First-principles data

formula	space group	case	theory	specific surface energy [J/m2]
Al3NPAs	Imm2	(010) surface, 3.7 Å film	r²SCAN	0.73
B4 ZnO	-	(10-10) surface, 11.4-Å-thick slab	PW91	1.07
cubic TiCo2Hg	Fm-3m	(110) surface, 6.4-Å-thick slab	PBE	1.56
hexagonal Pt2Si3	P6_3/mmc	(0001) surface, 6.0-Å-thick slab	PET-OMAD-S (machine-learned potential)	1.30